* ErNi4As2 [P4_2/mnm]: r²SCAN maximum phonon energy 36 meV
* TiCuGe [Pnma]: r²SCAN maximum phonon energy 36 meV
* β-brass (CuZn): r²SCAN maximum phonon energy 29 meV
* C14 MgZn2: r²SCAN maximum phonon energy 33 meV
* Hf2Au [I4/mmm]: PBEsol + SOC maximum phonon energy 21 meV
* InGaN2 [Pmc21], holes: PBEsol on HSE06 bands + SOC maximum phonon energy 85 meV
* Ca2YAg3 [P4/mmm]: r²SCAN maximum phonon energy 24 meV
* SrRu2As2 [I4/mmm]: r²SCAN maximum phonon energy 35 meV
* Ho2Au2In [P4/mbm]: r²SCAN maximum phonon energy 18 meV
* ScNiC2 [P4/nmm]: r²SCAN maximum phonon energy 170 meV
* CaRuAsF [P4/nmm]: r²SCAN maximum phonon energy 40 meV
* orthorhombic Y3Ge5: r²SCAN maximum phonon energy 28 meV